PbBr₂ (lead dibromide) in P3̄m1, no. 164 by r²SCAN+rVV10 -> formation energy per atom -1.02 eV/atom [experimental value: PbBr2 (Pnma): formation enthalpy -66.3 kcal/mol (298 K)]
Sc5Sn4O8F7 in P1 by r²SCAN+rVV10 -> formation energy per atom -3.17 eV/atom
Lu₂Ni₂In in Cmmm, no. 65 by r²SCAN+rVV10 -> magnetic moment 0.00 μ_B/atom
CIPS (CuInP2S6) in Cc by r2SCAN -> average volume per atom 22.1 Å^3/atom
La₃Sb (111) in Pm3̄m, no. 221 by PBE -> surface energy σ 0.71 J/m2
Cu–0.1 at.% Zr alloy (200 nm grain size, Σ5(310) GBs) by PBE segregation energy in McLean's isotherm -> solute concentration in the bulk of the grains 0.043 at%
NaSi (sodium silicide) in C2/c, no. 15 by r2SCAN -> magnetic moment 0.00 μ_B/atom
ZnSnF6 in R-3 by HSE06 -> magnetic moment 0.00 μ_B/atom
Ba2PtTiO6 in Fm-3m, (110) surface by r2SCAN -> surface energy σ 1.45 J/m2
Y₂Se₃ (yttrium sesquiselenide) in Fddd, no. 70 by HSE06 -> calculated minimum direct band gap 2.11 eV
+1 charge state of ClV with tin in a side position and germanium in a back position in 3C-SiC strained by (+0.83, +2, −2)% by our DFT code (PBE, 216 sites) -> zero-field splitting D 837.1 MHz, Fermi contact interaction for carbon-13 at C1 77.0 MHz, ¹³C dipolar hyperfine coupling b at C1 20.2 MHz
inverse perovskite Lu₃InN by r²SCAN+rVV10 -> γ (most stable face and termination) 1.10 J/m2, WF of the most easily formed facet in its most stable termination 3.40 eV
W Σ3(111) GB + 2 B by VASP (PBEsol) -> grain boundary formation energy -0.548 J/m2, work of separation W_sep 5.60 J/m2, embrittlement energy -0.585 eV per solute
RbSnBr₃ (rubidium tin bromide) in P4/mbm, no. 127 by HSE06 -> calculated minimum direct band gap 1.09 eV
Te₂I (ditellurium iodide) in C2/m, no. 12 by rev-vdW-DF2 -> formation energy per atom -0.01 eV/atom
K2Zn3S4 in P-4m2, P on S's site by the study of a defect (r²SCAN, against HSE06's band edges, with one trapped carrier's self-interaction removed) -> defect formation energy at mid-gap under the most favorable growth conditions 0.58 eV
Ca₃Zr₂Nb₂N₈ in C2, no. 5 by r2SCAN -> average volume per atom 13.6 Å^3/atom
GdAl3(BO3)4 in C2 by r2SCAN (remark: the magnetic order is undecided) -> maximum local magnetic moment 6.88 μ_B, magnetization 0.45 T
Zr₃Rh₄Cd₂ (001) in I4/mmm, no. 139 by r²SCAN+rVV10 -> surface energy σ 1.01 J/m2
CsSrBr₃ (cesium strontium bromide) in Pnma, no. 62 by HSE06 -> calculated energy gap 5.86 eV
magnesium-doped GaAs containing 32 mol% AlAs, with a dopant concentration of 10^17.5 cm⁻³, grown at 425 °C and anion share 0 by VASP (PBEsol) -> log10 of the hole concentration in cm⁻³ 17.44, common logarithm of the compensating charge per cubic centimetre 12.86, log10 of the solid solubility limit in atoms/cm³ 17.14, supersaturation (μ − μ_sat) 0.0540 eV
PdGa₂ (111) in Fm3̄m, no. 225 by RPBE -> C adsorption energy (RPBE) 4.01 eV, CH₃ adsorption energy (RPBE) 0.75 eV, difference in adsorption energy (C minus CH₃) calculated with the RPBE functional 3.25 eV
Mo(100)|MgO|CaO|MnO at −2% strain by PBE+U -> work function (WF) 2.84 eV, ordering energy 19.9 meV, stress in the film -4.92 N/m, work of separation W_sep 2.96 J/m2
Mn₃ZnAl₄ in P4/nmm, no. 129 by r2SCAN -> average volume per atom 14.1 Å^3/atom